Q: What does r²SCAN with a full core hole give for the O atom (of those within 4 Å) whose 1s level changes most at an O vacancy (charge +2) in amorphous oxide with a metal composition of In:Ga:Zn = 4:1:1 (remark: such values missed their lab check; a learned potential made the glass; some sites include a lasting rearrangement of the glass)?
A: The 5-site average of the K-shell photoabsorption threshold E_th of O in 3-fold In coordination (0.25 Mb crossing, 1 eV smearing, calibrated to the experimental ZnO peak position) is 531.01 eV, the 6-site average of the K-shell photoabsorption threshold E_th of O in 4-fold In coordination (0.25 Mb crossing, 1 eV smearing, calibrated to the experimental ZnO peak position) is 531.33 eV, the O K-edge XAS onset energy averaged over the 4 sites coordinated by 1 In, 1 Ga and 1 Zn (at a cross section of 0.25 Mb, broadened by 1 eV, aligned to the experimental ZnO peak) is 531.56 eV, the spectral center of mass of the oxygen K-edge XAS within 528–548 eV, after 1 eV broadening and alignment to the measured ZnO peak, mean over 31 sites is 538.32 eV, the lowest of 31 site-resolved oxygen K-edge absorption centroids (taken from 528 to 548 eV, spectra broadened by 1 eV and calibrated to the experimental ZnO peak) is 537.85 eV and the max E_centroid across 31 sites for O K-edge XAS (528–548 eV, 1 eV broadening, calibrated on the measured ZnO peak) is 538.95 eV.

Task: estimate the r²SCAN result for a Ga atom (bonded to 4 O; 3.47 Å from the defect) at an O vacancy (charge 0; the missing O was bonded to 3 In; nearest metals In at 1.8 Å, In at 2.0 Å, In at 2.5 Å, Zn at 3.4 Å and Ga at 3.5 Å) in amorphous oxide with a metal composition of In:Ga:Zn = 2:3:1 (remark: not checked against measurements; a learned potential made the glass; with the core hole its sign may differ).
Answer: Ga 1s BE shift (initial state only) vs. mean Ga BE of the defect-free film -0.04 eV and ΔE_B(Ga 1s, initial state) with respect to the same site in the defect-free cell 0.07 eV

Q: What does LDA give for perovskite BaZrO3 with 1 La for Ba and 1 Li for Ba in 8 formula units (lowest arrangement found, stress-free, space group Pm, pseudocubic axes a ≤ b ≤ c, single domain at 0 K and fixed strain) (remark: the same calculation in r2SCAN+rVV10 missed its lab check; the cell is polar, so this may be a frozen ferroelectric's response)?
A: The average static dielectric constant is 49.5, the static k-value in the a direction is 47.8, the total (electronic + ionic) dielectric constant along b is 43.6 and the total (ionic + electronic) dielectric constant in the c direction is 57.0.

Q: What does PBEsol on rescaled r²SCAN geometries give for a pair of substitutional manganese (replacing molybdenum) and interstitial oxygen atoms in Mo (space group #229) (108-site supercell) (remark: not checked against measurements; the functionals find different magnetic states)?
A: The binding energy E_b in the most energetically favorable arrangement identified (positive values indicate attraction) is 0.946 eV.